Relaxed structures from a DFT study of an adlayer of CH3O on Al/Cu-terminated θ-CuAl2(101)

They can include metastable forms and reference structures, such as a clean host or a free molecule. Learned potentials proposed many of the starting structures, and made any amorphous part.

A slab (Al48C14Cu24H42O14), relaxed in rev-vdW-DF2 with the first 30 atoms held:
142
Lattice="12.0884 0 0 -3.0221 11.6434 0 0 0 25" pbc="T T F"
Al 3.979 2.763 6
Al 10.023 2.763 6
Al 0.957 6.644 6
Al 7.001 6.644 6
Al -2.065 10.525 6
Al 3.979 10.525 6
Cu 0 1.254 6.348
Cu 6.044 1.254 6.348
Cu 3.022 5.135 6.348
Cu 9.066 5.135 6.348
Cu 0 9.016 6.348
Cu 6.044 9.016 6.348
Al 0.957 3.626 6.696
Al 7.001 3.626 6.696
Al 3.979 7.507 6.696
Al 10.023 7.507 6.696
Al 0.957 11.388 6.696
Al 7.001 11.388 6.696
Al 2.065 1.235 7.896
Al 8.11 1.235 7.896
Al -0.957 5.116 7.896
Al 5.088 5.116 7.896
Al 2.065 8.997 7.896
Al 8.11 8.997 7.896
Cu 3.022 3.607 8.244
Cu 9.066 3.607 8.244
Cu 0 7.488 8.244
Cu 6.044 7.488 8.244
Cu 3.022 11.369 8.244
Cu 9.066 11.369 8.244
Al -1.004 9.825 8.545
Al 5.13 2.118 8.59
Al 11.199 2.18 8.589
Al 2.033 5.908 8.623
Al 8.084 5.931 8.59
Al 5.062 9.814 8.562
Al 7.02 11.427 9.592
Al 3.978 7.447 9.707
Al 9.995 7.475 9.687
Al 0.961 11.311 9.813
Al 7.06 3.486 10.006
Cu 9.122 2.037 10.148
Al 1.033 3.433 10.101
Cu -0.013 5.824 10.116
Cu 6.027 5.882 10.096
Cu 3.001 9.826 10.136
Cu 3.145 1.99 10.17
Cu 8.899 9.96 10.235
Al 1.351 0.283 10.389
Al 7.512 0.218 10.462
Al 4.02 4.425 10.459
Al 10.074 4.407 10.476
Al 1.071 8.22 10.452
Al 7.017 8.265 10.463
Cu -0.91 9.513 11.092
Cu 5.132 9.577 11.418
Al 8.104 5.93 11.512
Al 2.029 5.826 11.623
Cu 3.092 8.072 11.928
Cu 9.085 8.194 11.882
Al 4.647 2.398 12.145
Cu 6.008 4.495 12.138
Al -0.762 7.099 12.15
Al 10.337 2.398 12.227
Al 7.414 10.543 12.216
Al 2.23 10.695 12.19
Cu -0.042 4.44 12.273
Al 5.242 6.943 12.314
O 5.53 0.824 12.746
O 10.937 0.704 12.801
H 0.795 1.444 12.933
H -2.41 11.358 13.347
C 0.152 0.709 13.441
H 7.29 1.671 13.461
O 3.306 2.401 13.48
H 3.031 0.323 13.572
O 9.157 2.758 13.684
Al 2.059 3.824 13.714
Al 7.934 4.189 13.653
O 7.904 9.666 13.683
O 2.091 9.761 13.659
C 6.558 0.916 13.763
H 4.061 11.593 13.838
O -0.678 7.11 13.995
C 3.132 1.188 14.25
O 5.517 6.898 14.165
Al -1.023 5.319 14.378
H 2.54 6.947 14.411
H -0.068 9.047 14.389
H 5.433 8.954 14.416
H 0.059 0.996 14.498
O 3.312 4.996 14.481
H 8.441 7.225 14.489
O 9.159 5.258 14.582
H 6.11 1.175 14.733
Al 5.193 5.128 14.707
C -0.748 8.298 14.815
H -1.771 8.697 14.814
H 4 1.04 14.909
H 2.232 1.28 14.864
C 9.71 2.334 14.96
H 10.802 2.495 14.971
O 6.694 3.914 15.041
C 5.348 8.045 15.029
C 2.261 9.888 15.05
C 7.98 10.021 15.041
H 9.492 1.266 15.113
C 2.571 6.089 15.105
O 1.225 3.237 15.161
C 8.631 6.433 15.236
H 1.545 5.762 15.332
H 3.295 10.172 15.319
H 8.918 10.552 15.286
H 7.137 10.672 15.351
H 4.371 8.015 15.524
H 2.038 8.927 15.542
H 1.579 10.646 15.477
H 7.689 6.179 15.739
H 7.945 9.119 15.675
H 9.281 2.925 15.773
H -0.445 8.029 15.837
H 6.137 8.04 15.791
H 3.067 6.35 16.047
H 9.356 6.78 15.986
O -0.62 5.396 16.079
H 7.26 2.307 16.251
H 2.921 3.074 16.407
C 1.819 3.184 16.442
C 6.903 3.341 16.355
O 4.975 5.395 16.435
H 5.952 3.348 16.898
H 7.642 3.924 16.928
H 1.41 2.327 17.012
H 1.607 4.103 17.017
H -0.828 3.622 17.165
C -1.091 4.698 17.195
H 9.894 4.769 17.302
H 6.613 6.166 17.505
C 5.533 5.921 17.592
H 5.019 6.856 17.899
H -0.646 5.119 18.115
H 5.437 5.211 18.438

A slab (Al48C14Cu24H42O14), relaxed in rev-vdW-DF2 with the first 30 atoms held:
142
Lattice="12.0884 0 0 -3.0221 11.6434 0 0 0 25" pbc="T T F"
Al 3.979 2.763 6
Al 10.023 2.763 6
Al 0.957 6.644 6
Al 7.001 6.644 6
Al -2.065 10.525 6
Al 3.979 10.525 6
Cu 0 1.254 6.348
Cu 6.044 1.254 6.348
Cu 3.022 5.135 6.348
Cu 9.066 5.135 6.348
Cu 0 9.016 6.348
Cu 6.044 9.016 6.348
Al 0.957 3.626 6.696
Al 7.001 3.626 6.696
Al 3.979 7.507 6.696
Al 10.023 7.507 6.696
Al 0.957 11.388 6.696
Al 7.001 11.388 6.696
Al 2.065 1.235 7.896
Al 8.11 1.235 7.896
Al -0.957 5.116 7.896
Al 5.088 5.116 7.896
Al 2.065 8.997 7.896
Al 8.11 8.997 7.896
Cu 3.022 3.607 8.244
Cu 9.066 3.607 8.244
Cu 0 7.488 8.244
Cu 6.044 7.488 8.244
Cu 3.022 11.369 8.244
Cu 9.066 11.369 8.244
Al 5.02 2.088 8.496
Al 2.06 5.899 8.547
Al -0.975 9.876 8.544
Al 11.158 2.114 8.567
Al 8.056 6.01 8.638
Al 5.059 9.853 8.564
Al 4.006 7.513 9.614
Al 6.954 11.398 9.574
Al 0.981 3.512 9.82
Al 6.984 3.635 9.803
Al 10.106 7.462 9.785
Al 1.03 11.375 9.953
Cu 9.026 2.078 10.124
Cu 0.025 5.847 10.109
Cu 6.032 5.94 10.224
Cu 3.067 9.754 10.221
Cu 9.044 9.761 10.226
Cu 2.988 2.005 10.287
Al 1.306 7.899 10.367
Al 1.122 0.324 10.464
Al 7.078 0.407 10.497
Al 4.121 4.274 10.464
Al 9.777 4.478 10.511
Al 6.917 8.359 10.533
Cu 5.376 2.115 10.948
Cu -0.581 9.579 11.059
Cu 8.357 6.411 11.314
Al 11.088 1.848 11.504
Al 1.945 5.39 11.846
Cu 4.064 6.362 11.754
Al 5.055 9.824 11.763
Cu -0.383 4.388 11.91
Cu 9.01 0.553 12.036
Al 7.734 10.63 12.117
Al 1.735 9.702 12.243
Al 1.722 2.565 12.378
Al 9.602 8.451 12.378
Al 6.312 6.053 12.682
Al 4.306 1.063 12.767
Al 6.528 2.698 12.939
O 0.009 2.334 13.091
Al 9.918 5.601 13.128
O 2.141 4.104 13.317
O 2.599 1.312 13.454
O 7.979 1.825 13.525
O 2.201 8.422 13.474
O 4.63 9.347 13.521
O 8.624 9.689 13.48
O 1.621 11.049 13.533
H 0.837 0.25 13.64
O 6.554 4.414 13.609
H 0.807 6.885 13.724
O -1.904 7.364 13.787
Al 3.983 7.623 13.825
H -0.725 10.916 13.78
C 1.853 0.243 14.044
H 0.211 8.527 13.963
O 5.185 2.03 14.116
C 1.077 7.876 14.143
O 5.844 7.005 14.179
H 4.198 11.214 14.312
C -0.487 2.207 14.435
H 11.121 1.224 14.539
H 10.861 2.995 14.6
C 4.759 10.308 14.571
C 1.85 4.448 14.674
O 9.685 4.774 14.677
H 5.817 10.588 14.68
H 0.789 4.734 14.782
C 8.342 1.734 14.894
H 7.708 7.473 14.924
C 8.587 10.083 14.858
H 9.098 0.948 15.025
C 6.722 4.537 15.043
H 2.481 5.302 14.966
C 1.709 10.852 14.964
H 7.858 10.9 14.975
H 1.826 0.38 15.139
H 0.336 2.291 15.157
H 8.768 2.682 15.241
H 7.602 5.15 15.249
C 6.65 7.54 15.217
C -1.633 7.645 15.165
H 1.291 7.787 15.218
H 2.183 9.889 15.17
H -2.522 10.438 15.196
C 4.584 2.445 15.347
H 4.298 3.504 15.294
H 2.06 3.596 15.336
H -1.331 8.692 15.291
H 5.333 0.012 15.403
H 6.385 8.589 15.39
H 0.704 10.865 15.412
H 7.476 1.467 15.533
H 3.679 1.852 15.536
H 6.887 3.553 15.487
H 5.823 4.985 15.479
H -0.819 7.005 15.525
O 3.529 7.583 15.54
H 8.288 9.255 15.504
H 4.385 9.876 15.511
H 9.564 7.456 15.782
C 10.022 4.75 16.032
H 5.282 2.298 16.187
H -1.009 5.023 16.221
H 6.508 6.991 16.164
H 9.881 3.735 16.455
H 4.385 5.913 16.475
H 9.392 5.433 16.637
C 3.803 6.837 16.678
H 2.864 6.515 17.178
H 4.379 7.423 17.424

A slab (Al48C14Cu24H42O14), relaxed in rev-vdW-DF2 with the first 30 atoms held:
142
Lattice="12.0884 0 0 -3.0221 11.6434 0 0 0 25" pbc="T T F"
Al 3.979 2.763 6
Al 10.023 2.763 6
Al 0.957 6.644 6
Al 7.001 6.644 6
Al -2.065 10.525 6
Al 3.979 10.525 6
Cu 0 1.254 6.348
Cu 6.044 1.254 6.348
Cu 3.022 5.135 6.348
Cu 9.066 5.135 6.348
Cu 0 9.016 6.348
Cu 6.044 9.016 6.348
Al 0.957 3.626 6.696
Al 7.001 3.626 6.696
Al 3.979 7.507 6.696
Al 10.023 7.507 6.696
Al 0.957 11.388 6.696
Al 7.001 11.388 6.696
Al 2.065 1.235 7.896
Al 8.11 1.235 7.896
Al -0.957 5.116 7.896
Al 5.088 5.116 7.896
Al 2.065 8.997 7.896
Al 8.11 8.997 7.896
Cu 3.022 3.607 8.244
Cu 9.066 3.607 8.244
Cu 0 7.488 8.244
Cu 6.044 7.488 8.244
Cu 3.022 11.369 8.244
Cu 9.066 11.369 8.244
Al 4.969 2.075 8.435
Al 11.012 2.052 8.507
Al 8.097 6.004 8.518
Al 4.981 9.792 8.58
Al -0.953 9.899 8.646
Al 2.059 6.019 8.663
Al 0.958 3.598 9.392
Al 6.92 11.299 9.636
Al 6.965 3.497 9.689
Al 10.06 7.512 9.74
Al 0.951 11.419 9.801
Cu 6.021 5.875 10.048
Al 4.034 7.515 9.968
Cu 2.883 9.761 10.213
Al 0.65 0.875 10.319
Cu 9.133 2.05 10.308
Cu 9.025 9.9 10.306
Cu 2.828 2.064 10.381
Al 7.035 0.401 10.522
Al 4.141 4.244 10.515
Al 9.727 4.537 10.48
Al 0.86 7.918 10.47
Al 6.944 8.346 10.476
Cu 0.03 5.533 10.723
Cu 5.21 1.921 10.853
Cu -0.631 2.946 11.018
Cu 8.215 6.265 11.113
Cu 2.521 6.082 11.308
Al 4.896 9.619 11.694
Al -1.135 9.36 11.766
Cu 8.931 0.211 11.95
Al 1.675 3.856 11.976
Al 6.264 5.151 12.242
Al 1.676 9.665 12.265
Al 7.747 10.303 12.421
Al 10.374 6.29 12.475
Cu -1.95 11.597 12.48
Al 3.467 0.95 12.576
Al 10.908 1.307 12.669
Al 6.221 1.917 13.018
O -1.696 8.062 13.033
O 6.805 3.676 13.211
O 4.61 8.79 13.33
Al 3.703 7.157 13.405
O 1.337 11.082 13.399
O 5.405 6.155 13.489
O 2.099 8.329 13.458
H 8.786 3.178 13.665
O 1.584 3.296 13.746
O 4.528 2.02 13.793
H 8.361 4.884 13.856
C 7.999 3.865 14.008
O 10.542 5.466 14.004
H 0.621 6.944 13.961
O 7.524 9.483 13.959
H 7.195 7.077 14.07
O 7.21 1.115 14.219
H 4.973 10.609 14.247
Al 1.097 1.572 14.253
H 4.041 3.977 14.348
C 1.028 7.908 14.307
H 0.237 8.655 14.256
O 11.35 1.887 14.401
C -2.017 8.379 14.399
C 6.309 6.61 14.528
H -1.97 9.473 14.517
C 4.558 9.625 14.503
H 0.283 4.689 14.586
H 2.023 5.137 14.646
H 9.053 8.051 14.621
C 4.311 3.016 14.809
C 1.3 4.32 14.754
H 3.518 9.744 14.832
C 1.021 10.951 14.803
H -0.018 10.61 14.923
H 7.768 3.693 15.07
O 3.378 6.835 15.101
H 5.812 7.363 15.145
H -1.308 7.905 15.086
H 6.594 5.765 15.172
C 7.635 10.079 15.219
H 4.142 0.29 15.278
H 1.387 7.809 15.34
H 5.138 9.169 15.315
H 1.708 10.239 15.275
H 5.245 3.153 15.379
C 10.227 5.491 15.367
H 8.595 10.622 15.353
H 6.825 10.807 15.408
H 9.577 2.019 15.466
H 3.517 2.687 15.493
C 7.071 1.03 15.613
H 9.323 6.084 15.597
C 10.65 1.896 15.652
H 1.403 3.86 15.746
H 10.048 4.468 15.736
H 6.032 0.83 15.929
O 1.652 1.472 15.897
H 7.699 0.211 16.011
H -1.031 5.912 15.97
H 7.582 9.306 16.013
H 7.393 1.959 16.127
H 4.474 5.337 16.074
H 10.811 0.954 16.195
H 11.024 2.723 16.273
C 3.791 6.188 16.258
H -1.557 11.137 16.569
H 2.919 5.79 16.815
C 1.645 0.526 16.929
H 4.319 6.886 16.94
H 2.616 0.527 17.459
H 0.861 0.755 17.675

A slab (Al48C14Cu24H42O14), relaxed in rev-vdW-DF2 with the first 30 atoms held:
142
Lattice="12.0884 0 0 -3.0221 11.6434 0 0 0 25" pbc="T T F"
Al 3.979 2.763 6
Al 10.023 2.763 6
Al 0.957 6.644 6
Al 7.001 6.644 6
Al -2.065 10.525 6
Al 3.979 10.525 6
Cu 0 1.254 6.348
Cu 6.044 1.254 6.348
Cu 3.022 5.135 6.348
Cu 9.066 5.135 6.348
Cu 0 9.016 6.348
Cu 6.044 9.016 6.348
Al 0.957 3.626 6.696
Al 7.001 3.626 6.696
Al 3.979 7.507 6.696
Al 10.023 7.507 6.696
Al 0.957 11.388 6.696
Al 7.001 11.388 6.696
Al 2.065 1.235 7.896
Al 8.11 1.235 7.896
Al -0.957 5.116 7.896
Al 5.088 5.116 7.896
Al 2.065 8.997 7.896
Al 8.11 8.997 7.896
Cu 3.022 3.607 8.244
Cu 9.066 3.607 8.244
Cu 0 7.488 8.244
Cu 6.044 7.488 8.244
Cu 3.022 11.369 8.244
Cu 9.066 11.369 8.244
Al 4.967 2.08 8.479
Al 8.123 6.034 8.546
Al 5.051 9.877 8.543
Al 11.072 2.058 8.598
Al 2.155 5.979 8.649
Al -0.989 9.913 8.568
Al 0.952 3.487 9.569
Al 6.942 11.395 9.613
Al 6.976 3.513 9.742
Al 10.138 7.481 9.784
Al 4.179 7.635 9.821
Al 0.892 11.459 9.927
Cu 6.085 5.867 10.054
Cu 0.124 5.786 10.238
Cu 2.966 9.798 10.179
Cu 8.969 9.81 10.249
Cu 9.067 2.067 10.277
Al 1.058 8.08 10.319
Al 9.785 4.543 10.38
Al 7.051 0.427 10.451
Al 4.191 4.313 10.463
Al 6.932 8.297 10.504
Al 0.836 0.482 10.584
Cu 2.782 2.16 10.672
Cu 5.247 2 10.921
Cu -0.751 9.643 11.095
Cu 8.319 6.318 11.206
Cu 2.728 6.394 11.165
Cu -0.435 3.86 11.649
Al 4.933 9.706 11.699
Cu 8.77 0.365 12.132
Al 1.92 4.472 12.059
Al 1.643 9.76 12.203
Al 7.576 10.501 12.165
Al 10.711 1.697 12.281
Al 6.35 5.366 12.309
Al 9.468 8.292 12.316
Al 3.836 1.065 12.721
Al 1.112 2.139 12.866
Al 6.308 2.251 13.008
Al 9.859 5.314 12.974
O 4.441 8.926 13.327
Al 3.581 7.25 13.357
O 1.972 8.404 13.395
O 1.49 11.102 13.447
O 6.697 3.977 13.504
O 5.39 6.401 13.477
O 8.452 9.439 13.472
O 10.07 7.093 13.646
O 2.242 0.906 13.684
O 1.924 3.633 13.737
H 0.585 6.883 13.654
H -0.859 10.465 13.681
O 7.486 1.188 13.805
H 6.523 8.11 13.759
H -0.028 8.538 13.83
H -2.395 11.304 13.923
O -0.357 1.826 13.966
O 4.72 2.091 14.016
C 0.829 7.887 14.049
C -1.333 11.328 14.172
C 6.303 7.171 14.275
H 4.236 10.718 14.346
H 7.259 6.638 14.403
O 9.737 4.452 14.508
C 4.499 9.675 14.549
H 0.215 4.346 14.707
H 8.927 2.23 14.878
C 6.726 4.228 14.927
C 1.301 4.256 14.879
C 8.192 9.578 14.875
C 1.678 11.01 14.873
C 8.266 1.355 14.973
H 1.745 5.25 15.027
C -1.803 7.352 15.04
H 5.515 9.64 14.967
H 7.396 10.326 15.009
H 8.892 0.461 15.118
O 3.209 6.89 15.051
H 1.014 7.825 15.133
H 5.819 4.761 15.225
H 7.612 4.818 15.164
H -1.519 8.4 15.193
H 1.805 9.96 15.155
H 2.568 11.584 15.162
C 4.236 2.474 15.308
H 4.059 3.557 15.338
H 5.869 7.366 15.267
H 7.867 8.631 15.321
H 3.807 9.23 15.277
H -1.205 11.266 15.267
C 11.63 1.543 15.356
H -0.998 6.713 15.422
H 9.086 9.924 15.411
H 0.808 11.425 15.396
H 11.081 0.605 15.525
H 3.281 1.968 15.502
H 6.789 3.281 15.47
H 9.371 7.15 15.615
H 0.545 1.445 15.8
H 1.479 3.633 15.77
H 7.632 1.468 15.877
H 11.103 2.356 15.871
C 9.819 4.486 15.902
H 4.958 2.191 16.092
H 4.476 5.649 16.166
H 9.463 3.533 16.337
H 10.856 4.641 16.26
C 3.717 6.451 16.261
H 9.201 5.28 16.365
H 4.192 7.276 16.836
H 2.907 6.044 16.902

A slab (Al48C14Cu24H42O14), relaxed in rev-vdW-DF2 with the first 30 atoms held:
142
Lattice="12.0884 0 0 -3.0221 11.6434 0 0 0 25" pbc="T T F"
Al 3.979 2.763 6
Al 10.023 2.763 6
Al 0.957 6.644 6
Al 7.001 6.644 6
Al -2.065 10.525 6
Al 3.979 10.525 6
Cu 0 1.254 6.348
Cu 6.044 1.254 6.348
Cu 3.022 5.135 6.348
Cu 9.066 5.135 6.348
Cu 0 9.016 6.348
Cu 6.044 9.016 6.348
Al 0.957 3.626 6.696
Al 7.001 3.626 6.696
Al 3.979 7.507 6.696
Al 10.023 7.507 6.696
Al 0.957 11.388 6.696
Al 7.001 11.388 6.696
Al 2.065 1.235 7.896
Al 8.11 1.235 7.896
Al -0.957 5.116 7.896
Al 5.088 5.116 7.896
Al 2.065 8.997 7.896
Al 8.11 8.997 7.896
Cu 3.022 3.607 8.244
Cu 9.066 3.607 8.244
Cu 0 7.488 8.244
Cu 6.044 7.488 8.244
Cu 3.022 11.369 8.244
Cu 9.066 11.369 8.244
Al 4.969 2.074 8.436
Al 11.013 2.053 8.507
Al 8.098 6.004 8.518
Al 4.982 9.793 8.58
Al -0.953 9.9 8.646
Al 2.06 6.019 8.663
Al 0.958 3.598 9.393
Al 6.921 11.299 9.636
Al 6.965 3.496 9.688
Al 10.061 7.513 9.74
Al 0.952 11.418 9.802
Cu 6.022 5.875 10.048
Al 4.035 7.515 9.969
Cu 2.885 9.762 10.213
Al 0.649 0.875 10.318
Cu 9.133 2.051 10.307
Cu 9.027 9.899 10.304
Cu 2.828 2.063 10.383
Al 7.037 0.401 10.522
Al 4.142 4.244 10.515
Al 9.728 4.538 10.481
Al 0.861 7.919 10.47
Al 6.945 8.346 10.475
Cu 0.031 5.534 10.725
Cu 5.211 1.92 10.853
Cu -0.631 2.947 11.02
Cu 8.217 6.267 11.113
Cu 2.522 6.082 11.308
Al 4.899 9.62 11.695
Al -1.132 9.364 11.765
Cu 8.934 0.214 11.95
Al 1.675 3.856 11.977
Al 6.269 5.149 12.241
Al 1.682 9.664 12.266
Al 7.75 10.306 12.418
Al 10.374 6.297 12.476
Cu -1.945 11.602 12.48
Al 3.472 0.949 12.577
Al 10.911 1.308 12.673
Al 6.225 1.915 13.018
O -1.694 8.068 13.034
O 6.811 3.674 13.21
O 4.615 8.789 13.331
Al 3.709 7.155 13.404
O 1.344 11.082 13.399
O 5.41 6.153 13.489
O 2.104 8.327 13.458
H 8.79 3.171 13.667
O 1.587 3.297 13.747
O 4.532 2.02 13.793
H 8.37 4.879 13.852
C 8.005 3.861 14.007
O 10.543 5.472 14.005
H 0.624 6.944 13.96
O 7.528 9.491 13.959
H 7.196 7.088 14.066
O 7.21 1.113 14.222
H 4.955 10.612 14.249
Al 1.103 1.573 14.255
H 4.041 3.978 14.341
C 1.032 7.907 14.307
H 0.243 8.656 14.257
O 11.356 1.885 14.405
C -2.013 8.389 14.4
C 6.316 6.612 14.525
H -1.963 9.483 14.516
C 4.564 9.619 14.508
H 0.281 4.686 14.588
H 2.02 5.14 14.648
H 9.056 8.064 14.623
C 4.315 3.02 14.806
C 1.299 4.32 14.755
C 1.032 10.951 14.803
H 3.527 9.714 14.852
H -0.007 10.609 14.928
H 7.773 3.694 15.069
O 3.382 6.829 15.099
H 5.815 7.357 15.148
H -1.304 7.914 15.088
H 6.611 5.766 15.165
C 7.64 10.1 15.213
H 4.154 0.29 15.278
H 1.391 7.807 15.34
H 5.167 9.172 15.308
H 1.721 10.24 15.274
H 8.601 10.64 15.343
H 5.25 3.161 15.373
C 10.226 5.5 15.368
H 6.832 10.833 15.393
H 9.585 2.017 15.474
H 3.523 2.692 15.493
C 7.072 1.033 15.617
H 9.323 6.097 15.595
C 10.66 1.905 15.659
H 1.404 3.86 15.747
H 10.043 4.479 15.738
H 6.029 0.854 15.935
O 1.661 1.472 15.898
H 7.685 0.204 16.016
H -1.032 5.92 15.971
H 7.582 9.336 16.015
H 7.412 1.958 16.128
H 4.489 5.338 16.071
H 10.83 0.971 16.213
H 11.029 2.743 16.267
C 3.797 6.183 16.256
H -1.553 11.137 16.569
H 2.928 5.776 16.81
C 1.658 0.524 16.928
H 4.318 6.884 16.94
H 2.633 0.519 17.451
H 0.881 0.757 17.682

A slab (Al48C14Cu24H42O14), relaxed in rev-vdW-DF2 with the first 30 atoms held:
142
Lattice="12.0884 0 0 -3.0221 11.6434 0 0 0 25" pbc="T T F"
Al 3.979 2.763 6
Al 10.023 2.763 6
Al 0.957 6.644 6
Al 7.001 6.644 6
Al -2.065 10.525 6
Al 3.979 10.525 6
Cu 0 1.254 6.348
Cu 6.044 1.254 6.348
Cu 3.022 5.135 6.348
Cu 9.066 5.135 6.348
Cu 0 9.016 6.348
Cu 6.044 9.016 6.348
Al 0.957 3.626 6.696
Al 7.001 3.626 6.696
Al 3.979 7.507 6.696
Al 10.023 7.507 6.696
Al 0.957 11.388 6.696
Al 7.001 11.388 6.696
Al 2.065 1.235 7.896
Al 8.11 1.235 7.896
Al -0.957 5.116 7.896
Al 5.088 5.116 7.896
Al 2.065 8.997 7.896
Al 8.11 8.997 7.896
Cu 3.022 3.607 8.244
Cu 9.066 3.607 8.244
Cu 0 7.488 8.244
Cu 6.044 7.488 8.244
Cu 3.022 11.369 8.244
Cu 9.066 11.369 8.244
Al 11.115 2.154 8.459
Al -1.024 9.823 8.484
Al 5.144 2.168 8.56
Al 1.954 5.862 8.568
Al 8.054 6.016 8.58
Al 5.063 9.886 8.562
Al 3.942 7.569 9.579
Al 6.963 11.48 9.571
Al 0.98 11.302 9.719
Al 1.011 3.432 9.828
Al 7.104 3.788 9.804
Al 10.056 7.404 9.751
Cu 3.183 1.957 10.247
Cu 5.869 5.995 10.249
Cu 9.073 9.738 10.195
Cu 3.04 9.824 10.22
Cu -0.216 5.696 10.331
Al 1.354 0.214 10.446
Al 9.975 3.808 10.43
Al 7.039 0.545 10.465
Al 3.965 4.354 10.487
Al 1.288 7.781 10.503
Al 6.911 8.414 10.501
Cu 11.397 1.662 10.9
Cu -0.582 9.488 10.957
Cu 5.494 2.434 11.136
Cu 8.153 6.315 11.181
Al 1.717 5.266 11.741
Cu 3.744 6.471 11.741
Al 5.075 9.972 11.68
Cu 9.18 0.623 11.797
Cu 7.801 2.565 11.849
Al 7.801 10.633 12.084
Al 1.609 9.999 12.155
Al 10.236 5.712 12.316
Al 9.516 8.405 12.269
Al 3.811 1.495 12.639
Al 0.729 2.554 12.627
Al 6.036 6.095 12.691
Al 10.014 2.68 12.887
O 1.307 4.201 13.233
O 2.058 1.472 13.328
O 1.337 11.462 13.321
O 4.522 9.656 13.43
O -1.845 7.208 13.531
H 0.651 7.318 13.539
O 2.096 8.813 13.498
O 8.662 9.612 13.465
H -0.992 11.038 13.526
Al 6.185 2.911 13.627
O 10.08 4.447 13.693
Al 3.843 7.916 13.712
H 0.479 0.234 13.757
O 5.724 7.389 13.919
C 1.553 0.291 13.95
O -0.575 2.244 13.974
O 4.381 2.557 14.046
O 6.14 4.733 14.002
C 0.962 8.213 14.104
H 0.122 8.925 14.069
H 4.111 11.568 14.152
C 4.664 10.663 14.436
H 8.512 5.541 14.52
H 5.725 10.948 14.534
C 1.283 4.732 14.569
C 9.127 4.659 14.745
H 2.061 5.506 14.666
H 8.451 3.8 14.807
H 0.292 5.164 14.771
H 6.543 9.042 14.806
C 1.55 11.349 14.755
C -1.663 7.292 14.948
H 7.515 7.549 14.923
C 8.792 9.938 14.859
H 1.72 0.346 15.039
C 6.493 7.958 14.951
H 2.007 10.38 14.964
H 5.24 0.507 15.092
O 6.705 2.151 15.144
H 1.182 7.941 15.145
H -2.25 10.149 15.112
H 8.177 10.824 15.08
H -1.252 8.267 15.231
H 8.704 1.59 15.251
H 1.474 3.936 15.294
H -0.965 6.513 15.282
H 0.59 11.411 15.287
C -0.556 2.23 15.402
H 2.857 2.175 15.408
C 3.816 2.705 15.357
C 5.96 5.052 15.409
O 3.555 7.482 15.41
H 4.296 10.281 15.4
H 9.472 7.154 15.477
H 8.46 9.116 15.497
H 3.644 3.769 15.562
H 5.05 5.652 15.551
H 9.641 4.791 15.711
H 10.861 1.437 15.771
H 0.46 2.026 15.769
H 11.199 3.195 15.814
H 6.827 5.616 15.779
C 7.815 1.785 15.891
H 6.042 7.749 15.937
H 5.909 4.116 15.976
H 4.504 2.296 16.111
H 7.612 0.858 16.464
H 2.55 8.985 16.484
H 8.096 2.566 16.629
C 3.179 8.077 16.609
H 2.598 7.369 17.236
H 4.061 8.388 17.21
